Simulation summary

AlN(0001) with 3/4 ML of F (1 ML = one per top-layer Al atom), surface Al atom (bonded to F and 3 N; 1.7 Å below the adsorbate-free surface's top heavy atom; one of 3 alike) beside intact adsorbed ZnEt2, at a coverage of 1.00/nm² by r2SCAN ΔSCF on r2SCAN+rVV10 geometries (remark: its lab check passed, but had no case like this; the slab has an unscreened polarization field; at best metastable, as a reacted form is lower; a bond of the surface opens) => final-state (screening) contribution to the Al 2p3/2 binding energy shift from the substrate line 0.40 eV